| compound | symmetry | functional | E$_{f}$ [eV per atom] |
|---|---|---|---|
| MnPt4Cu3 | R-3m | r2SCAN | -0.29 |
| LiNbO3-type ZnGeO3 | R3c | r2SCAN | -1.69 |
| Ca2Au9Zn3 | C222 | r2SCAN | -0.48 |
| Mo$_{2}$F | Pbcn | r2SCAN | -0.17 |
| Ca$_{2}$Pd$_{3}$Ge | R$\bar{3}$m | r2SCAN | -0.81 |
| La$_{3}$Pt$_{8}$Ga$_{3}$ | C2/m | r2SCAN | -1.07 |
| Li$_{2}$PbGeS$_{4}$ | I$\bar{4}$2m | r2SCAN+rVV10 | -0.96 |
| Hf$_{4}$BN$_{3}$ | I4/mmm | r2SCAN+rVV10 | -1.74 |
| LaRh3Ga2 | P6/mmm | r2SCAN | -0.87 |
| K2CdSnO4 | C2 | r2SCAN+rVV10 | -1.65 |
| V3AsN | Cmcm | r2SCAN | -0.86 |
| Sc$_{3}$Rh$_{2}$In$_{3}$ | P$\bar{6}$2m | r2SCAN+rVV10 | -0.76 |